Computed values

[r²SCAN] PtCuBe2 (No. 225): ΔEf = -0.48 eV per atom
[r²SCAN] Na4Cu3MnO10(O2) (No. 8): ΔEf = -1.09 eV per atom
[r²SCAN] SrSi2S5 (Fd-3m): ΔEf = -1.23 eV per atom
[r2SCAN+rVV10] Ba2EuO2I2 (No. 139): ΔEf = -2.56 eV per atom
[r²SCAN] LiMn7IrGe3 (Imm2): ΔEf = -0.21 eV per atom
[r2SCAN+U] potassium hypochromate (No. 121): ΔEf = -1.94 eV per atom
[r2SCAN+rVV10] LiTl4Cl5 (No. 83): ΔEf = -1.36 eV per atom
[LDA] SrRhH7 (No. 13): ΔEf = -0.46 eV per atom
[r²SCAN] CdNiCrO4 (No. 74): ΔEf = -1.63 eV per atom
[r2SCAN+rVV10] RbTl2Bi3Te6 (No. 164): ΔEf = -0.47 eV per atom
[r²SCAN] La3Ru2Rh4Ga9 (No. 65): ΔEf = -0.71 eV per atom
[PBE] UPdP (No. 194): ΔEf = -0.71 eV per atom
[r2SCAN+rVV10] CH4O2Se (No. 2): ΔEf = -0.47 eV per atom
[PBE] LuIrGe (No. 62): ΔEf = -0.91 eV per atom
[r2SCAN+rVV10] Eu3Au2Zn2Sb4 (P-3m1): ΔEf = -0.80 eV per atom
[r2SCAN+U] Na3MnCl6 (No. 14): ΔEf = -1.74 eV per atom
[r²SCAN] Au3Ga (No. 63): ΔEf = -0.04 eV per atom
[r²SCAN] Cs2ThF6 (No. 147): ΔEf = -3.79 eV per atom
[r2SCAN+rVV10] pyrite-type zinc fluoride: ΔEf = -2.60 eV per atom [experiment: ZnF2 (P42/mnm): formation enthalpy -764.4 kJ/mol (298 K, fluorine bomb calorimetry)]
[r2SCAN+rVV10] NaTlBaO3 (No. 15): ΔEf = -1.79 eV per atom
[r²SCAN] Cu2VO4 (No. 141): ΔEf = -1.60 eV per atom
[HSE06] Ruddlesden-Popper Sr3Fe2O6: ΔEf = -2.42 eV per atom [experiment: formation enthalpy -684.6 kcal/mol (298 K)]
[r²SCAN] BaLa2Sb4 (No. 166): ΔEf = -1.07 eV per atom
[r²SCAN] CeFeB2 (Pnma): ΔEf = -0.36 eV per atom